{"formula": "GaAl7As4Sb4", "sg": "R3m", "case": "neutral Ga-on-Al antisite (site 6 of 7), 48-atom cell", "xc": "r²SCAN", "mean outward relaxation of the nearest neighbours around the defect [Å]": -0.011, "maximum host-atom displacement Δr_max [Å]": 0.020}
{"formula": "Ti-Mn-Pd compound Ti2MnPd9", "sg": "P4/mmm, No. 123", "case": "neutral vacancy on the Mn sublattice, periodic cell with 48 atoms", "xc": "PBEsol", "mean outward relaxation of the nearest neighbours around the defect [Å]": -0.004, "maximum host-atom displacement Δr_max [Å]": 0.040}
{"formula": "ScFeSi", "sg": "P4/nmm", "case": "neutral Sc vacancy, 24-atom cell", "xc": "r²SCAN", "mean outward relaxation of the nearest neighbours around the defect [Å]": -0.005, "maximum host-atom displacement Δr_max [Å]": 0.084}
{"formula": "Co2LaBP", "sg": "I4mm, No. 107", "case": "neutral B antisite on the P site, periodic cell with 25 atoms", "xc": "r²SCAN", "mean outward relaxation of the nearest neighbours around the defect [Å]": -0.029, "maximum host-atom displacement Δr_max [Å]": 0.092}
{"formula": "tantalum gallium nitride (Ta4Ga2N)", "sg": "Pbam, No. 55", "case": "neutral vacancy on the N sublattice, periodic cell with 28 atoms", "xc": "r²SCAN", "mean outward relaxation of the nearest neighbours around the defect [Å]": -0.007, "maximum host-atom displacement Δr_max [Å]": 0.078}
{"formula": "ordered Hf0.5Zr0.5NbSn", "sg": "I4mm, No. 107", "case": "neutral Nb antisite on the Sn site (next to 1 Hf, 4 Nb and 4 Zr), periodic cell with 30 atoms", "xc": "r²SCAN", "mean outward relaxation of the nearest neighbours around the defect [Å]": -0.057, "maximum host-atom displacement Δr_max [Å]": 0.208}
{"formula": "Al2Rh2FeMnTi2", "sg": "P-4m2, No. 115", "case": "neutral Mn antisite on the Rh site (site 1 of 2), periodic cell with 32 atoms", "xc": "PBEsol", "mean outward relaxation of the nearest neighbours around the defect [Å]": -0.024, "maximum host-atom displacement Δr_max [Å]": 0.039}
{"formula": "Ru4IrNiAl6", "sg": "P4mm", "case": "neutral Ru-on-Al antisite (site 2 of 6), 48-atom cell", "xc": "r²SCAN", "mean outward relaxation of the nearest neighbours around the defect [Å]": 0.013, "maximum host-atom displacement Δr_max [Å]": 0.072}
{"formula": "Sc-Au-Ga compound ScAuGa", "sg": "P-6m2, No. 187", "case": "neutral vacancy on the Sc sublattice (site 1 of 2), periodic cell with 36 atoms", "xc": "r²SCAN", "mean outward relaxation of the nearest neighbours around the defect [Å]": -0.126, "maximum host-atom displacement Δr_max [Å]": 0.539}
{"formula": "ordered Mg0.5Zn0.5Ga2O4", "sg": "C2/m, No. 12", "case": "neutral vacancy on the Ga sublattice (4-fold site), periodic cell with 28 atoms", "xc": "r²SCAN", "mean outward relaxation of the nearest neighbours around the defect [Å]": 0.162, "maximum host-atom displacement Δr_max [Å]": 0.204}
{"formula": "W3Ti2C2N3", "sg": "P3m1, No. 156", "case": "neutral vacancy on the W sublattice (site 2 of 3), periodic cell with 40 atoms", "xc": "PBEsol", "mean outward relaxation of the nearest neighbours around the defect [Å]": 0.087, "maximum host-atom displacement Δr_max [Å]": 0.533}
{"formula": "Ti6CO2", "sg": "P-31m", "case": "neutral O vacancy, 27-atom cell", "xc": "r²SCAN", "mean outward relaxation of the nearest neighbours around the defect [Å]": 0.032, "maximum host-atom displacement Δr_max [Å]": 0.041}
{"formula": "Be-Zr compound Be17Zr2", "sg": "R-3m, No. 166", "case": "neutral vacancy on the Be sublattice (12-fold site), periodic cell with 38 atoms", "xc": "r²SCAN", "mean outward relaxation of the nearest neighbours around the defect [Å]": 0.004, "maximum host-atom displacement Δr_max [Å]": 0.069}
{"formula": "Fe-Co-Ni compound Fe4Co3Ni", "sg": "R-3m, No. 166", "case": "neutral vacancy on the Ni sublattice, periodic cell with 32 atoms", "xc": "r²SCAN", "mean outward relaxation of the nearest neighbours around the defect [Å]": -0.102, "maximum host-atom displacement Δr_max [Å]": 0.109}
{"formula": "Y8As4PSe3", "sg": "R-3m, No. 166", "case": "neutral Se antisite on the As site (site 2 of 2), periodic cell with 32 atoms", "xc": "r²SCAN", "mean outward relaxation of the nearest neighbours around the defect [Å]": 0.045, "maximum host-atom displacement Δr_max [Å]": 0.050}
{"formula": "ThAsS", "sg": "P4/nmm, No. 129", "case": "neutral vacancy on the As sublattice, periodic cell with 24 atoms", "xc": "r²SCAN", "mean outward relaxation of the nearest neighbours around the defect [Å]": -0.032, "maximum host-atom displacement Δr_max [Å]": 0.063}